Calculated properties

Crystal; Symmetry; Theory; Remark; Result
wurtzite MgSe; P63mc; r2SCAN; without LO-TO splitting; maximum zone-center phonon frequency (no LO-TO splitting) 296 1/cm
F12HIr2Na5; C2; r2SCAN; -; formation energy -2.3 eV per atom
monoclinic zinc orthoborate; -; r2SCAN; -; electron effective mass 0.46 m₀
Li2SbTl; Fm-3m; r2SCAN; -; volume 22 Å³ per atom
BrClCr2Se2; Pmm2; HSE06; -; calculated E_g^dir 1.13 eV
SSbSe; P3m1; PBEsol with the coupling to phonons; -; Sommerfeld coefficient 8.65 mJ/(mol K²)
ZrNi2Be3; P6/mmm; r2SCAN; -; volume 11 Å³ per atom
LiCoP; P4/nmm; r2SCAN; -; volume 13 Å³ per atom